When N at the Σ3 (111) symmetric tilt boundary about [1-10] in bcc W (interstitial segregant, 1.44 atoms/nm² of boundary) is calculated with r2SCAN, the shortest N-W distance is 2.13 Å, the Bader charge of the N solute is -1.59 e and the expansion normal to the boundary, relative to the clean one is 0.01 Å.